Crystal & Case & Theory & Remark & Result \\
\hline
initially bare 4H-SiC(11-20), after adsorbing 22.4 O per nm² & 1.07 nm² cell & r2SCAN+rVV10 & a lower structure may exist; a rebuilt layer, which a real surface needn't reach & mean Bader charge of added O bonded to 2 Si -1.66 e; mean length of the O-Si bonds formed by added O with Si coordination number 2 1.644 Å \\
initially clean m-WO3(001) with an adsorbed HBr density of 2.8 × 10¹⁴ cm⁻² & lateral cell area of 1.08 nm² & r2SCAN+rVV10 & - & mean Bader charge of added Br bonded to 1 W -0.46 e; mean length of the Br-W bonds formed by added Br with W coordination number 1 2.558 Å \\